At the DFT (r2SCAN) level, a neutral vacant Mg site (Va_Mg) (site 4 of 7) in SnYMg₁₄ [Amm2] (32-atom cell) shows an electronic density of states near the Fermi level (within about 0.4 eV) of 0.424 states/eV per atom.
According to r²SCAN+SOC, Si incorporated on the Al sublattice (Si_Al) (site 2 of 4) in Al₈NbHf₃ [Cm] (1 in 24) (remark: doubtful: it includes the strain energy of another functional's geometry) has an energy of substitution of 0.54 eV.
At the DFT (r2SCAN) level, σ-Ni₂P₂O₇(010) surface (4.9 Å film) (remark: not the ground state) shows a maximum local spin moment of 1.691 Bohr magnetons.
According to N12, Cu₃Si₂(0001) surface [R3̄m] (9.8 Å film) has an electronic density of states near the Fermi level (within about 0.2 eV) of 0.420 states/eV per atom.
At the DFT (PBEsol) level, a (11-20) film of BaNiF6 (about 11 Å thick, with Br for the outermost F) shows a work function of 4.80 eV.
According to DFT (PBEsol), AlIrSrBa [Cm] has a cell volume per atom of 33.6 Å^3/atom.
At the PET-OMat-S (machine-learned potential) level, Sn incorporated on the In sublattice (Sn_In) in Bi₅InLa₂ [Cmmm] (1 in 4) shows an energy of substitution of -0.08 eV.
According to r²SCAN+SOC, Y₃AsS₂(112̄0) surface [P3̄m1] (7.9 Å film) (remark: doubtful: it includes the strain energy of another functional's geometry) has a surface energy γ of 1.25 J/m^2.
At the DFT (PBEsol) level, SiSn [Fmmm] shows a cell volume per atom of 28.2 Å^3/atom.
At the MACE-MPA-0 (machine-learned potential) level, Pd₇Mn₃ [C2/m] (remark: not the ground state) shows a bulk modulus B0 of 139 GPa.
At the rVV10 level, S substituting for Te in HfPtSe2Te2 [P-3m1] (1 in 8) shows an electronic density of states near the Fermi level (within about 0.4 eV) of 0.212 states/eV per atom.
At the DFT (PBEsol) level, the (0001) surface of Ca4Pd2Au [R-3m] (8.1 Å film) shows an electronic density of states near the Fermi level (within about 0.2 eV) of 0.610 states/eV per atom.
According to MACE-MPA-0 (machine-learned potential), Cu₂Ni₃Ru₂(112̄0) surface [R3m] (6.4 Å film) has a surface energy γ of 2.15 J/m^2.
At the rVV10 level, a sheet of AgC4N3 [Ima2] (1 layer) shows a harmonic mean of the directional hole effective masses of 1.268 mₑ.
According to DFT-LDA, Co₃Ni [Pm3̄m] has an electronic density of states near the Fermi level (within about 0.4 eV) of 1.181 states/eV per atom, a spin polarisation in the vicinity of the Fermi level of -57.76 % and a maximum local spin moment of 1.621 Bohr magnetons.
According to DFT-LDA, a (010)-cut slab of Sn₄Au (about 12 Å thick, with In for the outermost Sn) (remark: doubtful) has an electronic density of states near the Fermi level (within about 0.2 eV) of 0.472 states/eV per atom.
According to DFT (r2SCAN), Ga₄PdRh₂Y(112̄0) surface [R3̄m] (10.5 Å film) has a work function of 4.42 eV.
According to DFT (PBEsol), Co₄TaTi₃Si₄ [Pmm2] has a cell volume per atom of 12.7 Å^3/atom.
According to r²SCAN+rVV10, Pt7Ni5 [P2/m] has an electronic density of states near the Fermi level (within about 0.4 eV) of 1.032 states/eV per atom, a spin polarisation in the vicinity of the Fermi level of -48.77 % and a maximum local spin moment of 1.001 Bohr magnetons.
According to HSEsol, a neutral vacant Eu site (Va_Eu) in Hf₂Eu₂O₇ [Fd3̄m] (44-atom cell) has a cell spin magnetic moment of 39 Bohr magnetons and a maximum local spin moment of 5.972 Bohr magnetons.
At the r²SCAN+rVV10 level, TlCoB2O6 [R-3] shows a calculated maximum gap around the Fermi energy of 1.823 eV and a calculated HOMO-LUMO gap of 1.823 eV.
According to DFT (PBEsol), Ag2Ga2SeTe3 [C2] has a bulk modulus B0 of 52 GPa.
According to PBEsol+SOC, a neutral Cu vacancy in CuSnBi [F-43m] (24-atom cell, from the pure elements) (remark: doubtful: it includes the strain energy of another functional's geometry) has a defect formation enthalpy ΔHf of -0.13 eV.
According to DFT (PBEsol), NaGeBiTe₃ [P3m1] has a C13 of 22.71 GPa, a C33 of 48.25 GPa, a C44 of 22.48 GPa, a ν_VRH of 0.253, a polycrystalline longitudinal sound velocity of 3.139 km s⁻¹ and a shear sound speed (polycrystalline) of 1.806 km s⁻¹.
At the DFT (PBEsol) level, ZrVCN [R3̄m] shows an electronic density of states near the Fermi level (within about 0.4 eV) of 0.475 states/eV per atom.
According to optB88-vdW, GeSiC [Cm] has a calculated electronic band gap of 0.00 eV.
At the PBEsol+DMFT level, Ni₂PtCo(100) surface [I4/mmm] (7.2 Å film) shows a calculated electronic band gap of 0.00 eV.
At the AM05 level, the (10-10) surface of PtCu4Ga [P-3m1] (14.4 Å film) (remark: doubtful: it includes the strain energy of another functional's geometry) shows a surface energy γ of 1.39 J/m^2.
At the r²SCAN+D4 level, Mg₃Ca(101̄0) surface [P6₃/mmc] (11.7 Å film) shows a work function of 2.92 eV.
At the hybrid DFT (HSE06) level, AlN [F-43m] shows a calculated maximum gap around the Fermi energy of 4.552 eV and a calculated HOMO-LUMO gap of 4.552 eV. Experimentally, it has a band gap of 5.34 eV (zinc blende, indirect).
According to hybrid DFT (HSE06), neutral antisite Ca on the Pd sublattice (Ca_Pd) in PdRhCa₂N [P4/mmm] (40-atom cell, from the pure elements) (remark: doubtful: it includes the strain energy of another functional's geometry) has a defect formation enthalpy ΔHf of 1.17 eV.
At the r²SCAN+D3(BJ) level, the (001) surface of Ir2O2F3 [C2/c] (10.8 Å film) shows an electronic density of states near the Fermi level (within about 0.2 eV) of 0.423 states/eV per atom.